Compound & Space group & System & Method & Remark & Result \\
\hline
tetragonal CaZnSiTe4 & I-4, #82 & - & r²SCAN & - & static dielectric constant κ 10.3 \\
tetragonal SrMgAg & P4/nmm, #129 & - & PET-OMAD-S (machine-learned potential) & without LO-TO splitting & top zone-centre optical mode 227 1/cm \\
orthorhombic AgCd2GaO4 & Pmn2_1, #31 & - & HSE06 & - & calculated energy band gap 1.43 eV \\
monoclinic sulfur(VI) oxide & P2_1/c, #14 & +1% (010) biaxial strain & r²SCAN+D3(BJ) & - & calculated energy band gap 6.20 eV \\
kesterite copper cadmium germanium selenide & - & - & r²SCAN & - & cell volume per atom 23.2 A^3/atom \\
monoclinic CsGaSe2 & C2/c, #15 & - & LDA & - & E_f -0.97 eV/atom \\
tetragonal BaLa2Hg3 & P4/mmm, #123 & - & HSEsol & - & near-Fermi-level density of states (DOS, window half-width ≈ 0.2 eV) 0.769 states/eV per atom \\
cubic potassium auride oxide & Pm-3m, #221 & - & HSE06 & - & calculated smallest valence-to-conduction band gap at the same k-point 1.564 eV \\
ScZnRhO4 & Imma & +1.5% biaxial strain in the (100) plane & r²SCAN+D3(BJ) & doubtful & mean high-frequency relative permittivity 5.416; directionally averaged long-wavelength refractive index 2.327 \\
tetragonal LuRuIrGa2 & I-4m2, #119 & - & PET-OMat-S (machine-learned potential) & - & wavenumber of the lowest-lying optical phonon at the Brillouin zone centre (negative if imaginary) 45.66 1/cm \\
trigonal TiMoGeC3 & P3m1, #156 & +0.8% (0001) biaxial strain & HISS & - & total energy per atom referenced to zero strain 2.150 meV per atom; average in-plane stress (tensile positive) 3.509 GPa \\
monoclinic KAgB2O4 & Cm, #8 & - & LDA & doubtful: it includes the strain energy of another functional's geometry & E_f -2.05 eV/atom \\